beta-Si₃N₄, Nb_Si, charge -1, spin 1, about Cs symmetry, nucleus: N with 2 Si at 1.69 Å and 1 Nb at 2.13 Å, 2.13 Å from the atom with the most spin | hybrid DFT (HSE06) | principal ¹⁴N hyperfine value (smallest in size) -3.34 MHz | principal ¹⁴N hyperfine value (middle in size) -3.88 MHz | principal ¹⁴N hyperfine value (largest in size) -4.61 MHz | core-polarization part of the isotropic ¹⁴N hyperfine coupling -0.38 MHz
sapphire (Al₂O₃), Tc_Al, charge +1, spin 3/2, about C3 symmetry, nucleus: Tc with 6 O at 1.96 to 2.00 Å, part of the defect and with the most spin | DD-PBE0 on HSE06 geometries (remark: not checked against measurements) | quadrupole coupling eQVzz/h of ⁹⁹Tc -2.51 MHz
a single Mo adatom on two layers of pseudomorphic Ti on Ta(110) | transition-state theory on r²SCAN+rVV10 with PBEsol's prefactor (remark: not checked against measurements; the added element's arrangement is assumed; only a scale, as the barrier is under 3 kT) | rate per path of hopping in the easiest direction (400 °C) 3.2e+11 s⁻¹
zinc-blende GaAs, Si_As-Liᵢ associate, charge 0 | DFT (r2SCAN) | Bader charge of Ga (one atom 5.5 Å from the defect's centre) 0.68 e
gas-phase formation of GeH₂(CH₃)₂ and AlH(CH₃)₂ from GeH₃CH₃ and Al(CH₃)₃ via ligand exchange | PBE0-D3(BJ)//ωB97X-D3(BJ) (remark: not checked against measurements) | activation enthalpy at 298 K (from separated reactants, singlet path) 89.7 kJ/mol
C [Fd3̄m], Tc_C, net spin 2 μB at charge +1 and 1 μB at charge 0 | DFT (r2SCAN) | mass-weighted displacement ΔQ between the charge states (+1/0) 0.19 amu^½ Å | largest displacement of an atom between the charge states (+1/0) 0.01 Å
PF₂O(ads) → PFO(ads) + F(ads) on the Co(0001) surface | harmonic transition-state theory on RPBE//rev-vdW-DF2 | log10 of the forward rate constant in s⁻¹ (200 °C) 2.5 | log10 of the forward rate constant in s⁻¹ (300 °C) 4.5 | log10 of the forward rate constant in s⁻¹ (400 °C) 5.8 | log10 of the backward rate constant in s⁻¹ (300 °C, per site at unit coverages) 7.4
HNMe2 adsorbed on Si(111), with one OH on each top Si atom, coverage 0.87 per nm², intact | HSE06-D3//r²SCAN+rVV10 (remark: not checked against measurements; an idealized termination) | adsorption energy (negative if bound) -0.82 eV
Rh_i in a-C:H with 36 at.% H, charge 0, mean over cells' lowest sites | HSE06 on r²SCAN geometries (remark: not checked against measurements; the glass is a bond-switching model; the glass settled further in some cells) | solution energy (against a free Rh atom) -3.22 eV
an extra Y atom in amorphous W50Si20N30, relaxed from the largest voids, mean over sites | DFT (r2SCAN) (remark: not checked against measurements; a learned potential made the glass; an estimate, as the glass settled further at some sites) | solution energy (against bulk Y) -1.28 eV
H₃PO₄ attack on a Si(OH)₃-OSiH₃ cluster representing SiO₂ with Si–O bond rupture in aqueous medium, 6 further explicit waters, etchant at 1 mol/L, associative path | ωB97M-V/SMD//B3LYP-D4 (remark: this method missed its lab check; a structure keeps a stray imaginary mode) | Gibbs energy of the second intermediate relative to the separated reactants (adduct, 25 °C) 61.2 kJ/mol
the reaction Ru(dmpd)2* → Ru(CH3C(CH)CHC(CH2)CH3)(dmpd)* + H* on Ru(0001), dmpd: 2,4-dimethylpentadienyl | rev-vdW-DF2 (remark: this method missed its lab check) | activation barrier from the adsorbed reactant 0.23 eV | energy of the transition state relative to the gas-phase reactant -1.23 eV
Ta₂C [P3̄m1], zinc interstitial migration | DFT (r2SCAN) | Bader charge of Zn (at the transition state) -0.99 e | magnetic moment of Zn (at the transition state) 0 μB | relaxation volume (at the transition state) 20.7 Å³ | shortest Zn-Ta distance (at the transition state) 2.11 Å
SiH2(NEt2)2 adsorbed on a free monolayer of h-BN, coverage 0.74 per nm², intact | rev-vdW-DF2//r²SCAN+rVV10 (remark: not checked against measurements) | adsorption energy (negative if bound) -0.60 eV
monoclinic HfO₂ [P2₁/c], F_O-Sn_Hf associate, charge 0, spin 1/2, on the O site with 3 Hf at a mean 2.08 Å, about C1 symmetry, nucleus: Hf with 7 O at 2.01 to 2.29 Å, 3.84 Å from the atom with the most spin | hybrid DFT (HSE06) (remark: this charge is never the stable one; the isotropic part lacks core polarization) | isotropic ¹⁷⁷Hf hyperfine coupling a 7.19 MHz | axial ¹⁷⁷Hf hyperfine coupling b (A∥ = a + 2b) 0.54 MHz
one adsorbed hafnium atom at a step with a triangular microfacet (B type) on the (111) surface of silver | transition-state theory on PBEsol with r²SCAN+rVV10's prefactor (remark: the same calculation in r2SCAN+rVV10 missed its lab check on barriers; the adatom is metastable, as it's lower once it enters or rearranges the surface; the prefactor is assumed, and may be tenfold off; only a scale, as the barrier is under 3 kT) | rate per path of descending the step by exchange (25 °C) 2.3e+11 s⁻¹ | rate per path of descending the step by exchange (100 °C) 3.4e+11 s⁻¹ | rate per path of descending the step by exchange (250 °C) 5e+11 s⁻¹ | rate per path of descending the step by exchange (400 °C) 6.3e+11 s⁻¹